compound  space group  functional  result
Y2GeS5  P21/c  r2SCAN  avg. Bader charge (Y) 2.06 e; avg. Bader charge (Ge) 1.42 e; avg. Bader charge (S) -1.11 e
In4AsS3  I4/mmm, tetragonal  r2SCAN  avg. Bader charge (In) 0.99 e; avg. Bader charge (As) -0.83 e; avg. Bader charge (S) -1.05 e
CsK2Na3Cl6  C2/m, monoclinic  r²SCAN+rVV10  avg. Bader charge (Cs) 0.83 e; avg. Bader charge (K) 0.85 e; avg. Bader charge (Na) 0.89 e; avg. Bader charge (Cl) -0.86 e
Ba2NbF8  Cm, monoclinic  r2SCAN  avg. Bader charge (Ba) 1.74 e; avg. Bader charge (Nb) 2.73 e; avg. Bader charge (F) -0.78 e
Sc2GeS  R-3m  r2SCAN  avg. Bader charge (Sc) 1.63 e; avg. Bader charge (Ge) -1.78 e; avg. Bader charge (S) -1.48 e
Mn3Ti3Te2O16  Cm  r²SCAN+U  avg. Bader charge (Mn) 1.75 e; avg. Bader charge (Ti) 2.37 e; avg. Bader charge (Te) 3.43 e; avg. Bader charge (O) -1.20 e
Li2CeAs2  P-3m1, trigonal  r2SCAN  avg. Bader charge (Li) 0.87 e; avg. Bader charge (Ce) 1.66 e; avg. Bader charge (As) -1.70 e
Ti2VTe6  C2/m, monoclinic  r²SCAN+rVV10  avg. Bader charge (Ti) 1.47 e; avg. Bader charge (V) 1.15 e; avg. Bader charge (Te) -0.68 e
NiCuAuZn  F-43m, cubic  r2SCAN  avg. Bader charge (Ni) 0.07 e; avg. Bader charge (Cu) 0.18 e; avg. Bader charge (Au) -0.65 e; avg. Bader charge (Zn) 0.40 e
Pd2AsSe3  C2/m, monoclinic  r2SCAN  avg. Bader charge (Pd) 0.17 e; avg. Bader charge (As) 0.23 e; avg. Bader charge (Se) -0.19 e
(NH4)3Zr2(SO4)F9·2H2O  C2/m  r²SCAN+rVV10  avg. Bader charge (N) -1.15 e; avg. Bader charge (H) 0.54 e; avg. Bader charge (Zr) 2.88 e; avg. Bader charge (S) 4.06 e; avg. Bader charge (O) -1.38 e; avg. Bader charge (F) -0.76 e
Sc2IrSi2  P4/mbm, tetragonal  r2SCAN  avg. Bader charge (Sc) 1.53 e; avg. Bader charge (Ir) -1.84 e; avg. Bader charge (Si) -0.61 e
C18H14N2O3  P-1, triclinic  r²SCAN+rVV10  avg. Bader charge (C) 0.21 e; avg. Bader charge (H) 0.10 e; avg. Bader charge (O) -1.22 e; avg. Bader charge (N) -0.82 e
MgZrNi4  F-43m, cubic  r2SCAN  avg. Bader charge (Mg) 1.56 e; avg. Bader charge (Zr) 1.48 e; avg. Bader charge (Ni) -0.76 e
CoPt3  P4/mmm, tetragonal  r2SCAN  avg. Bader charge (Co) 0.64 e; avg. Bader charge (Pt) -0.21 e
La4AsS3  Pm-3m  r²SCAN+rVV10  avg. Bader charge (La) 1.60 e; avg. Bader charge (As) -1.80 e; avg. Bader charge (S) -1.54 e
TaCoAu2  P4mm, tetragonal  r2SCAN  avg. Bader charge (Ta) 1.30 e; avg. Bader charge (Co) -0.14 e; avg. Bader charge (Au) -0.58 e
CaCu3Si2  C2/m  r2SCAN  avg. Bader charge (Ca) 1.39 e; avg. Bader charge (Cu) -0.21 e; avg. Bader charge (Si) -0.38 e
La2MgAu3Zn4  P-4m2  r2SCAN  avg. Bader charge (La) 1.59 e; avg. Bader charge (Mg) 1.47 e; avg. Bader charge (Au) -1.34 e; avg. Bader charge (Zn) -0.15 e
C6H18Cl4CoN2  P-1  r²SCAN+rVV10  avg. Bader charge (N) -1.13 e; avg. Bader charge (H) 0.18 e; avg. Bader charge (Co) 1.15 e; avg. Bader charge (C) 0.11 e; avg. Bader charge (Cl) -0.69 e
Hf3NiBe2Al3  P-62m  r2SCAN  avg. Bader charge (Hf) 1.26 e; avg. Bader charge (Ni) -3.10 e; avg. Bader charge (Be) -0.15 e; avg. Bader charge (Al) -0.13 e
BaAg2F6  C2/c, monoclinic  r2SCAN  avg. Bader charge (Ag) 1.23 e; avg. Bader charge (Ba) 1.76 e; avg. Bader charge (F) -0.70 e
ScPd5B  P4/mmm  r2SCAN  avg. Bader charge (Sc) 1.65 e; avg. Bader charge (Pd) -0.34 e; avg. Bader charge (B) 0.07 e
Sr4Zn2In  R-3m, rhombohedral  r2SCAN  avg. Bader charge (Sr) 1.17 e; avg. Bader charge (Zn) -1.57 e; avg. Bader charge (In) -1.55 e
NbNi12Ga3  P4/mmm, tetragonal  r2SCAN  avg. Bader charge (Nb) 1.28 e; avg. Bader charge (Ni) -0.22 e; avg. Bader charge (Ga) 0.45 e
Co6RhPt  P-6m2  r2SCAN  avg. Bader charge (Co) 0.24 e; avg. Bader charge (Rh) -0.53 e; avg. Bader charge (Pt) -0.91 e
NbNi2Rh  Pmmn, orthorhombic  r2SCAN  avg. Bader charge (Nb) 1.36 e; avg. Bader charge (Ni) -0.31 e; avg. Bader charge (Rh) -0.75 e
C5H3AgO3  P2_1/c, monoclinic  r²SCAN+rVV10  avg. Bader charge (Ag) 0.69 e; avg. Bader charge (H) 0.12 e; avg. Bader charge (C) 0.51 e; avg. Bader charge (O) -1.20 e
Tb9Sb5O5  P4/n, tetragonal  r2SCAN  avg. Bader charge (Tb) 1.80 e; avg. Bader charge (Sb) -1.80 e; avg. Bader charge (O) -1.44 e
Sc3GaC  Pm-3m  r2SCAN  avg. Bader charge (Sc) 1.56 e; avg. Bader charge (Ga) -2.29 e; avg. Bader charge (C) -2.38 e
Y8ZnAl2  C2/m, monoclinic  r2SCAN  avg. Bader charge (Y) 0.97 e; avg. Bader charge (Zn) -2.62 e; avg. Bader charge (Al) -2.57 e
La4Pd12In  Im-3m, cubic  r2SCAN  avg. Bader charge (La) 1.57 e; avg. Bader charge (Pd) -0.55 e; avg. Bader charge (In) 0.34 e